At the DFT (PBEsol) level, Sn2SSe (space group R-3m) (on the lattice of Pb2SSe) shows a mean distance to the nearest neighbour of 2.991 Å and a mean distance from the Sn site to its 6 nearest neighbours of 3.001 Å.
According to DFT (PBEsol), Zr2TaSi3C6 (space group P3m1) (remark: doubtful: the average over energy may be far from the value at the Fermi level itself, and can even change the other way) has a density of states within about 0.4 eV of the Fermi level of 0.186 states/eV per atom.